Calculated properties

crystal  space group  functional  net spin moment [Bohr magnetons per atom]
monoclinic Ba2Hg3Ni7O14  C2/m  r²SCAN  0.14